Calculated properties

Compound  Symmetry  Case  Method  Remark  Result
Pb<sub>5</sub>Be<sub>2</sub>S<sub>5</sub>Se<sub>2</sub>  Cm  -  DFT (r2SCAN)  -  heat of formation -0.67 eV per atom
ZnPd<sub>4</sub>Co  P4/mmm  P = 6 GPa  v2-sregTM  -  magnetization M 0.43 μB/atom
Al<sub>2</sub>Co<sub>8</sub>MoW  P3m1  -  DFT (r2SCAN)  doubtful  cell volume per atom 12.1 A^3/atom
Fe<sub>2</sub>NbCa<sub>3</sub>S<sub>9</sub>  P-3m1  -  mBEEF  -  computed VBM–CBM gap 0.00 eV
Br5 Cs2 O1 Ta1  I4mm, No. 107  in the unit cell of Cs2TaOCl5  hybrid DFT (HSE06)  -  computed VBM–CBM gap 2.99 eV
LaNiCuSi2  P4/nmm  -  DFT-PBEsol  -  heat of formation -0.75 eV per atom
TiSrN<sub>2</sub>O<sub>8</sub>  C2/c  -  DFT (r2SCAN)  -  computed E<sub>g</sub>^dir 2.504 eV
AlVBi<sub>2</sub>O<sub>6</sub>  P4/mmm  -  SevenNet-0 (machine-learned potential)  -  second-order elastic constant C<sub>44</sub> 52.41 GPa; Poisson's ratio from the Hill-averaged bulk and shear moduli 0.355; longitudinal wave velocity of the polycrystalline aggregate 5.454 km s⁻¹; transverse acoustic velocity v<sub>T</sub> in polycrystalline form 2.588 km s⁻¹; Debye temperature derived from elastic moduli 381.0 K